Computed values

According to hybrid DFT (HSE06), Ge₂CO₆ (C222, No. 21) has a computed VBM–CBM gap of 5.18 eV.
At the DFT (PBE) level, ordered Na₀.₆Li₀.₄Cl (C2/m, No. 12) shows a computed VBM–CBM gap of 5.30 eV.